AgCu3In3Sn in Pmm2; DFT (PBEsol); volume: 18 Å³ per atom
F6NiSn2 in P-3, 2D form, 2-layer slab; r²SCAN+rVV10; net magnetic moment: 0.2 μB per atom